Calculated properties

crystal; symmetry; case; functional; density of states N(E) averaged over approximately EF ± 0.4 eV [states/eV per atom]
Al4Cu3Pt2; P2/m, monoclinic; Co_Cu (next to 5 Al, 2 Cu and 3 Pt), on 1 of 12 sublattice sites; PBEsol; 0.359
Al2CuY; C2/m, monoclinic; V_Cu^{×} (site 1 of 2), periodic cell with 36 atoms; HSE06; 0.422